First-principles data

crystal  space group  case  functional  remark  result
amorphous InGaZnO4 of low density (5.24 g/cm³)  -  O atom (bonded to 2 In and 2 Zn; 3.17 Å from the defect) at an O vacancy with one H 2.1 Å away (charge -1; as H on metal; the missing O was bonded to 2 Ga and 1 Zn; the metals nearest to the vacant site are Ga at 1.4 Å, Ga at 1.4 Å, Zn at 1.9 Å, Ga at 3.8 Å and In at 3.8 Å)  HSE06 on r²SCAN geometries  such values missed their lab check; a learned potential made the glass; metals trap two of the electrons, and in HSE06 such forms are almost never as stable as charge +1  quadrupole coupling C_Q of ¹⁷O 2.50 MHz
Bi substituting for Zr in amorphous Zr41Si11N48  -  averaged over the different sites  PBEsol on r²SCAN geometries  not checked against measurements; a learned potential made the glass  substitution energy (against bulk Bi and bulk Zr) 4.72 eV
a-In–Ga–Zn–O with cation ratio In:Ga:Zn = 3:1:1  -  H atom (of a hydroxyl; nearest O at 0.979 and 1.78 Å; its O has In at 2.17 Å (which has 6 O), In at 2.18 Å (6 O)) at interstitial H (charge -1; as a hydroxyl; nearest metals Ga at 2.6 Å, Ga at 2.7 Å, In at 2.7 Å, In at 2.8 Å and In at 3.2 Å)  r2SCAN  such values missed their lab check, which had only other elements; a learned potential made the glass; metals trap two of the electrons, and in HSE06 such forms are almost never as stable as charge +1  quadrupole coupling C_Q of ²H 0.246 MHz; field-gradient asymmetry η 0.04
alpha-Al2O3  R-3c  Zn on Al's site next to interstitial H, charge +2, spin 1, about C1 symmetry, nucleus: Al with 6 O at 1.82 to 2.00 Å, 3.25 Å from the atom with the most spin  PBEsol on HSE06 geometries  the isotropic part lacks core polarization  isotropic ²⁷Al hyperfine coupling a -9.66 MHz; axial ²⁷Al hyperfine coupling b (A∥ = a + 2b) 0.32 MHz
HfO2/SiO2/(110) Si heterostructure  -  O atom (bonded to 3 Hf at 2.01 to 2.21 Å; 2.9 Å from the defect's centre; 2.9 Å into the amorphous HfO2 from the SiO2/HfO2 interface nearest the channel's upper face) at an O vacancy (charge 0; 3.5 Å into the amorphous HfO2 from the SiO2/HfO2 interface nearest the channel's upper face) in a stack  HSE06 ΔSCF  atoms' shifts narrowly missed their lab check; one small model of the interface; includes this model's interface dipole; not converged with the cell's size  core-level O 1s binding-energy shift (relative to the mean line inside the amorphous SiO2 on the channel's upper face without the defect) -1.86 eV
monoclinic gallium oxide  -  (Ca_Ga–Vac_Ga) defect complex, Ga sites with 4 O ligands, mean bond length 1.84 Å, and 6 O ligands, mean bond length 2.00 Å, net spin moment 1 μB when the charge is +1 and 2 μB when it is 0  DD-r²SCAN  the same atoms are lower as another defect; the spin is unsure; may be a broken-symmetry spin state; the carrier's state changes on the way, so the curve is extrapolated; such barriers missed their lab check, and real ones can be far lower  Marcus capture barrier (electron capture at charge +1) 0.91 eV
BAs (F-43m) with 6.25% of the As atoms replaced by Se (2.3×10²¹ cm⁻³)  -  periodically doped with neutral impurities, r2SCAN cell parameters from before doping, excluding SOC  TASK on r²SCAN geometries  not checked against measurements  number of free electrons per dopant 1
initially clean Si(100)-p(2×2) with buckled dimers after adsorption of 13.5 F atoms per nm²  -  removal of one surface atom as SiF3(g), periodic surface cell, 1.18 nm² in area  HSE06//r²SCAN+rVV10  not checked against measurements; a rebuilt layer, which a real surface needn't reach; an upper bound  removal energy (at the easiest site found, with any ligands taken from the surface) 2.71 eV
O interstitial in an Ru(0001)/amorphous Al2O3/Ru(0001) stack  -  3.6 Å from the outermost electrode plane at interface 1, in a-Al2O3, 10.5×10¹³ cm⁻²  r2SCAN  one site in one model; the defect moves or rebonds away from this site; includes a wider rearrangement of the stack; only one void was searched; not checked against measurements  formation energy at the electrode's Fermi level (against O2 molecules) -3.12 eV
RuO2* → RuO* + O* on Al/Ru-terminated RuAl(110)  -  -  harmonic transition-state theory on RPBE//rev-vdW-DF2  -  log10 of the forward rate constant in s⁻¹ (200 °C) 11.7; log10 of the forward rate constant in s⁻¹ (300 °C) 12.0; log10 of the forward rate constant in s⁻¹ (400 °C) 12.1; log10 of the backward rate constant in s⁻¹ (300 °C, per site at unit coverages) 6.4; log10 of the reaction probability per collision from the gas (300 °C) 0.0
clean GaAs(111)B-(2×2) surface  -  reaction PH2C(CH3)3(g) → PHC(CH3)3* + H* (dissociative adsorption) at two atoms of one trimer (bare As and bare As), slab model with a 1.66 nm² lateral cell  r²SCAN+rVV10  this method missed its lab check on barriers  activation barrier (from the adsorbed state) 2.27 eV; transition-state energy (relative to the separated reactants) 1.85 eV; reverse barrier 1.88 eV; overall barrier (largest rise from any state to a later one) 2.27 eV
interstitial O near the interface of SiO2 with the polar 4H-SiC faces, (0001) and (000-1)  -  0.7 Å into the amorphous SiO2 from interface 1, the Si face, (0001), of 4H-SiC against SiO2, bonded to 1 C + 1 Si at charge +2, bonded to 1 Si at charge -2  HSE06  one site in one model; a metastable level; this method missed its lab check  vertical level above valence band of 4H-SiC (charge +2 to +1) 1.55 eV; relaxation energy after the vertical transition (charge +2 to +1) 0.89 eV; vertical level above valence band of 4H-SiC (charge +1 to +2) -0.15 eV; relaxation energy after the vertical transition (charge +1 to +2) 0.82 eV; mass-weighted displacement ΔQ between the charge states (+2/+1) 1.8 amu^½ Å
glassy HfAl2O5  -  one triplet O2 molecule  r²SCAN on r²SCAN+rVV10 geometries  not checked against measurements; a learned potential made the glass; the search can miss sites where the gas takes an electron or reacts; in some cells the gas is partly an ion, which semilocal DFT favours, or some of the gas's spin passes to the glass  solution energy at the lowest site (from the free gas, negative if bound, median over 5 cells) 0.99 eV
A-type lanthanum oxide  -  (Ge_La–O_i) defect complex, charge +2, spin 1/2, about C1 symmetry, nucleus: O with 1 O at 1.32 Å and 3 La at 2.58 to 3.27 Å, part of the defect and with the most spin  HSE06  -  isotropic ¹⁷O hyperfine coupling a -44.0 MHz; axial ¹⁷O hyperfine coupling b (A∥ = a + 2b) -95.3 MHz; quadrupole coupling eQVzz/h of ¹⁷O 16.4 MHz; field-gradient asymmetry η 0.73; net spin on the atom (in its Voronoi cell) 0.535 electrons; net s spin on the atom (in its PAW sphere) 0.009 electrons
Ta (tantalum)  #229  C_i at the ⟨100⟩ edge dislocation, b = ⟨100⟩, ξ ∥ ⟨011⟩, (011) glide plane, defect repeated periodically every 9.3 Å along the line  PBEsol  -  distance from C to its nearest atom (at the core) 2.18 Å; Löwdin charge of C (at the core) -0.70 e; distance of its best site from the core's centre 1.3 Å; excess Voronoi volume of its best site in the clean core 12.6 %
GaSb (gallium antimonide)  #216  one-dimensional strain normal to (111), laterally clamped  r2SCAN  -  lowest phonon frequency (over a small supercell's wavevectors without the translations, negative if imaginary, at 15% tensile strain) 1.50 THz
monoclinic HfO2(001) on amorphous SiO2  -  O vacancy (charge -2; 3.4 Å into the monoclinic HfO2 from the interface; nearest its centre are Hf at 1.8 Å, Hf at 2.0 Å and Hf at 2.1 Å) in a stack  PBEsol on HSE06 geometries  atoms' shifts narrowly missed their lab check; one small model of the interface  initial-state Hf 4f binding-energy shift caused by the defect (one atom 1.8 Å from the defect's centre) -0.59 eV; initial-state Hf 4f binding-energy shift caused by the defect (one atom 2.0 Å from the defect's centre) -0.40 eV; initial-state Hf 4f binding-energy shift caused by the defect (one atom 2.1 Å from the defect's centre) -0.85 eV; initial-state O 1s binding-energy shift caused by the defect (one atom 2.5 Å from the defect's centre) -0.22 eV; initial-state O 1s binding-energy shift caused by the defect (one atom 2.6 Å from the defect's centre, the lower in value of 2 sorts there) -0.35 eV; initial-state O 1s binding-energy shift caused by the defect (one atom 2.6 Å from the defect's centre, the higher in value of 2 sorts there) -0.20 eV
aqueous cleavage of the Si-O bond of Si(CH3)2-O in the ring Si(CH3)2O(SiH2O)3 (a cluster model of a low-k organosilicate) by water (helped by H3PO4)  -  3 additional explicit water molecules, 1 M etchant, direct pathway without adduct formation  r²SCAN-D4/SMD//B3LYP-D4  this method missed its lab check; the change with temperature is unreliable  log10 of the Eyring rate per bond in s⁻¹ (80 °C, 1 mol/L of etchant) -4.2; log10 of the Eyring rate per bond in s⁻¹ (160 °C, 1 mol/L of etchant) -2.9
elementary step SiH2Cl2* → SiHCl2* + H* on RuSi(110) (CsCl structure, Ru/Si termination) precovered with 7.2 Cl nm⁻²  -  slab area 0.97 × 10⁻¹⁴ cm² per cell  rev-vdW-DF2  this method missed its lab check on clean surfaces' barriers; the surface itself rearranges  energy of the transition state relative to the gas-phase reactant -0.24 eV; energy of the transition state less that on the clean surface, both relative to the gas 1.16 eV
amorphous In-Ga-Zn oxide (In:Ga:Zn = 2:1:3)  -  O atom (bonded to 2 In and 1 Zn; 2.75 Å from the defect) at interstitial H (charge -1; as H on metal; nearest metals In at 1.9 Å, In at 2.5 Å, In at 2.5 Å, Zn at 2.5 Å and Ga at 2.7 Å)  HSE06 on r²SCAN geometries  such values missed their lab check; a learned potential made the glass; usually not the lowest form at this charge  quadrupole coupling C_Q of ¹⁷O 4.15 MHz
gas-phase insertion ScCp2Cl + SiCl2 → Sc(SiCl3)Cp2  -  -  ωB97X-D3(BJ)  -  Sc-Cl distance (reacting bond in the first reactant) 2.37 Å; Sc-Cl Mayer bond order (reacting bond in the first reactant) 1.00; Hirshfeld charge on the Sc in the first reactant 0.44 e
AlN (aluminum nitride)  -  (O_N–Zr_Al) defect complex, charge 0, spin 1, about Cs symmetry, nucleus: Al with 3 N at 1.88 to 1.93 Å and 1 O at 1.97 Å, 2.76 Å from the atom with the most spin  HSE06  the ground state is unsure; the isotropic part lacks core polarization  isotropic ²⁷Al hyperfine coupling a 25.6 MHz; axial ²⁷Al hyperfine coupling b (A∥ = a + 2b) 4.62 MHz
alpha-quartz GeO2  P3121  Li on Ge's site  r2SCAN  -  Bader charge of the Li atom (defect charge -3) 0.91 e
Al4Sb3As  P-43m  Na on Al's site, an ordered alloy, with the pure elements as reservoirs  rev-vdW-DF2 with HSE06 band edges  not checked against measurements  formation energy with Fermi level in mid gap 1.81 eV; most stable charge with Fermi level in mid gap -1 e
bare Cu(100)  -  ordered monolayer of C6H6O (R-OH → RO* + ½ H2, R = phenyl), 4.51 molecules per nm², 2 per cell  rev-vdW-DF2  this kind of calculation missed its lab check; such tilts were far too large  mean tilt of the tails from the surface normal 22.5 degrees
alpha-arsenic telluride  -  Ni_i  HSE06  a lower state may be missing; this method missed its lab check on levels  zero phonon line (electron capture at charge +1) 0.52 eV
Ge(100) 2×1 with both atoms of every dimer bearing one Cl, and F in place of 3.1 Cl per nm²  -  periodic surface cell, 1.28 nm² in area  HSE06//r²SCAN+rVV10  r2SCAN+rVV10 missed its lab check on level shifts  highest occupied level of the slab's upper half (relative to vacuum) -7.00 eV; lowest unoccupied level of the slab's upper half (relative to vacuum) -5.30 eV
reaction Al(CH3CH(CH2)CH3)2(acac)* → Al(CH3CH(CH2)CH3)(acac)* + CH3CH(CH2)CH3* on Al/Cu-terminated η2-CuAl(001) (axes b < c < a)  -  acac: acetylacetonate  optB88-vdW//rev-vdW-DF2  the same calculation in rev-vdW-DF2 missed its lab check  activation barrier from the adsorbed reactant 0.47 eV; energy of the transition state relative to the gas-phase reactant -2.27 eV
layered hexagonal (held flat) AlN with In on 16.7% of the cation sites and Y on 16.7% of the cation sites  -  stress-free, one quasi-random Al32In8Y8N48 cell  PBEsol  not checked against measurements  energy relative to the wurtzite phase 221.0 meV per formula unit
In-Zn-O in the amorphous phase (In:Zn at. ratio 1:1)  -  O atom (bonded to 1 In and 2 Zn; 2.90 Å from the defect) at an O vacancy (charge +2; the missing O was bonded to 4 In; nearest metals In at 1.7 Å, In at 2.5 Å, In at 2.7 Å, In at 2.7 Å and Zn at 3.5 Å)  r2SCAN  not checked against measurements; a learned potential made the glass; the structure isn't a minimum in HSE06; without the cell's charged background, about 0.2 eV higher per unit of positive charge; with the core hole its sign may differ  initial-state O 1s binding-energy shift (relative to its element's mean in the defect-free film) -0.11 eV; initial-state O 1s binding-energy shift (relative to the same atom without the defect) -0.05 eV
polar orthorhombic (Pca21) Hf0.5Zr0.5O2 with Be on 3.12% of the cation sites and compensating vacancies on 1.56% of the O sites  -  clamped to the polar phase's (111) plane at -2% biaxial strain, in its own lowest orientation, one quasi-random Zr16Hf15BeO63 cell  r²SCAN+rVV10  not checked against measurements  energy relative to the polar Pca21 film 0.0 meV per formula unit
an extra W atom in phosphosilicate glass with one P to eight Si  -  charge +1, Fermi level at mid-gap, mean over cells' lowest sites  PBEsol on r²SCAN geometries  not checked against measurements; the glass is a bond-switching model  solution energy (against bulk W) 3.92 eV; solution energy (against a free W atom) -5.23 eV